Simulation summary

Task: estimate the PBEsol result for a (110) slab of KSrRhH6 [F-43m] (8.1 Å film).
Answer: electron affinity 2.16 eV